MEAM (force field) run on iron palladium (FePd) (I4_1/amd, tetragonal), (001) biaxial strain, ε_∥ = +1%, ε_⊥ = 0 finished: strain energy per atom = 2.729 meV per atom, average in-plane normal stress (+ tensile, − compressive) = 3.145 GPa
MACE-MPA-0 (machine-learned potential) run on Nb5Ga (P2/m), +1.5% uniaxial strain along [100], other dimensions held finished: strain energy per atom = 2.711 meV per atom, stress along the uniaxial loading direction (positive for tension) = 3.242 GPa
AM05 run on wurtzite InN (P63mc), -2.4% uniaxial strain along [11-20] finished: strain energy per atom = 4.336 meV per atom, stress along the uniaxial loading direction (positive for tension) = -3.725 GPa
PET-OMat-S (machine-learned potential) run on Fe5Al4Si (P4/mmm, tetragonal), +3% equibiaxial strain in (110) finished: strain energy per atom = 20.76 meV per atom, average in-plane normal stress (+ tensile, − compressive) = 8.814 GPa
PET-OMat-S (machine-learned potential) run on Ba2LaRuO6 (R-3, rhombohedral), +1% strain applied along the [11-20] axis (remark: not the ground state) finished: strain energy per atom = 0.386 meV per atom, stress along the uniaxial loading direction (positive for tension) = 0.980 GPa
r²SCAN+rVV10 run on indium vanadate-V, -3% equibiaxial strain in (001) finished: strain energy per atom = 19.11 meV per atom, average in-plane normal stress (+ tensile, − compressive) = -9.699 GPa
MS1 run on Sc2Te2Se (Cc, monoclinic), +1.5% shear, axes [010] and [001] finished: strain energy per atom = 0.623 meV per atom, shear stress τ = 0.492 GPa
DFT (r2SCAN) run on SnSi3 (R-3m), -1.5% biaxial strain in the (0001) plane finished: strain energy per atom = 6.010 meV per atom, average in-plane normal stress (+ tensile, − compressive) = -2.806 GPa
DFT (PBEsol) run on Rb2PdHg2Cl8 (C2/m, monoclinic), +0.75% shear, axes [010] and [001] finished: strain energy per atom = -0.004 meV per atom, shear stress τ = 0.013 GPa
DFT (PBEsol) run on BeCdO2 (I-42d), -2% uniaxial strain along [100] finished: strain energy per atom = 1.720 meV per atom, stress along the uniaxial loading direction (positive for tension) = -2.552 GPa
DFT (r2SCAN) run on AgAlSe2 (P-4m2), -1.2% biaxial strain in the (001) plane finished: strain energy per atom = 1.549 meV per atom, average in-plane normal stress (+ tensile, − compressive) = -0.838 GPa
MACE-MPA-0 (machine-learned potential) run on thortveitite-type Sc2Ge2O7 (C2/m), -1.5% biaxial strain in the (100) plane finished: strain energy per atom = 3.554 meV per atom, average in-plane normal stress (+ tensile, − compressive) = -2.964 GPa
Stillinger-Weber (force field) run on HgCd4SeTe4 (R3m, rhombohedral), +1.5% equibiaxial strain in (0001) finished: strain energy per atom = 3.793 meV per atom, average in-plane normal stress (+ tensile, − compressive) = 1.218 GPa
DFT (PBEsol) run on Cd2HgS2Te (Imm2), +3% biaxial strain in the (010) plane, other dimensions held finished: strain energy per atom = 17.43 meV per atom, average in-plane normal stress (+ tensile, − compressive) = 3.151 GPa
DFT (PBEsol) run on AlBN2 (R3m, rhombohedral), +2% equibiaxial strain in (0001) finished: strain energy per atom = 11.04 meV per atom, average in-plane normal stress (+ tensile, − compressive) = 10.62 GPa
GFN1-xTB (tight binding) run on Al2PAs (P3m1), -1.5% uniaxial strain along [0001] finished: strain energy per atom = 1.865 meV per atom, stress along the uniaxial loading direction (positive for tension) = -1.853 GPa